| crystal | symmetry | case | theory | remark | calculated band gap [eV] |
|---|---|---|---|---|---|
| Al12NbTi3 | Im-3m, No. 229 | - | N12-SX | - | 0.00 |
| K2PtTeSe | C2/m | - | PBE0 | - | 2.39 |
| AlGaSeS | P3m1, No. 156 | - | N12-SX | - | 2.31 |
| CoAs2O6 | P-31m | (10-11) surface, 12.1 Å film | HSE06 hybrid DFT | not the ground state | 3.84 |
| TiPd | P4/mmm | (110) surface, 21.7 Å film | HSE06 hybrid DFT | - | 0.00 |
| SnCuAgTe3(010) slab | P21/m, No. 11 | 6.4 Å slab | HISS | - | 0.45 |
| PdPtFe3Mn | - | film, in (110) orientation,, approximately 8 Å thick, indexed in the ordered unit cell, with Ti on the outermost Mn sites | r2SCAN meta-GGA | doubtful | 0.00 |
| W2SeTe3 | Cm | sheet, 4 layers | MVS | - | 0.41 |
| CaCs2I2Cl2 | I4/mmm, No. 139 | - | optB88-vdW | - | 3.79 |
| MoNiB2 | - | (001) film, about 13 Å thick (on the ordered crystal's own axes), with Pt for the outermost Ni | HSE12 | - | 0.00 |
| Ag2K2GeS4(001) slab | Fddd, No. 70 | 15.5 Å slab | HSE06 hybrid DFT | - | 3.08 |
| Au3Al2 | Pnma | (100) surface, 17.9 Å film | HSEsol | - | 0.00 |